First-principles data

r2SCAN on r2SCAN+rVV10 geometries gives a surface Mo atom (bonded to 10 Mo, and to Ti of the adsorbate; 0.1 Å below the adsorbate-free surface's top heavy atom) beside intact adsorbed TiF4 on bare Mo(110) slab (coverage 0.89 × 10¹⁴ cm⁻²) a Q_Bader of Mo (ground state) of -0.24 e and a final-state Bader charge of Mo, including the core-hole charge of -0.69 e.